| Compound | Symmetry | System | Theory | Result |
|---|---|---|---|---|
| fluorite-type NiSi2 | - | - | PBE | D(E) averaged from about 0.2 eV below to about 0.2 eV above E_F 0.295 states/eV per atom; average Fermi velocity 6.606 10⁵ m/s |
| Sr2NiMoO6 | I4/m | N substituting for O (4-fold site), 8.33% N | PBEsol | calculated energy gap between occupied and unoccupied states 0.000 eV |